HgBe₄I₁₀ in No. 82 by DFT-r2SCAN => shear modulus μ 3 GPa, Young's modulus 6 GPa
Pb4AsP3 in P-1 by AMSET without the carriers' screening of phonons (r²SCAN's bands fitted to HSE06's, with spin-orbit coupling) => Seebeck coefficient calculated with AMSET at 600 K and a hole concentration of 10¹⁹ cm⁻³ 439 μV K⁻¹, 1/τ_POP (holes, pure crystal, 600 K) 28.2 per ps